Simulation summary

monoclinic zirconium oxide, Ir atom occupying a Zr lattice site (Ir_Zr), charge -1, atom: Zr with 7 O at 2.05 to 2.31 Å, 3.7 Å from the defect by r2SCAN ΔSCF (remark: such values missed their lab check, which had only other elements) => Zr 3d XPS chemical shift relative to the defect-free host -0.46 eV, initial-state component of the zirconium 3d XPS chemical shift, referenced to the defect-free host -0.37 eV, final-state term of the Zr 3d CLS (referenced to the defect-free bulk) -0.09 eV